DFT (PBE) run on GaAl₃B₂P₆ [Cm], (100) in-plane biaxial strain of -1.5% finished: mean atomic volume = 17 Å³ per atom
rev-vdW-DF2 run on ordered LiCl₀.₅I₀.₅ [Amm2] finished: effective mass of electrons = 0.42 m0
DFT-LDA run on La-Sn compound La₃Sn [Pm3̄m] finished: C44 = 33.91 GPa, VRH Poisson's ratio = 0.280, longitudinal wave velocity of the polycrystalline aggregate = 3.417 km/s, aggregate shear-wave velocity VS = 1.890 km/s, elastic-constant Debye temperature TD = 201.1 K
r2SCAN meta-GGA run on Mo₂NbCN₂ [P3m1] finished: near-Fermi-level density of states (DOS, window half-width ≈ 0.2 eV) = 0.327 states/eV per atom